Computed values

[r²SCAN] N₂RuZr [R3̄m, no. 166], -1.5% strain applied along the [112̄0] axis: calculated Eg (direct) = 0.973 eV
[PBEsol] indium(II) sulfide, nanosheet: EA = 4.51 eV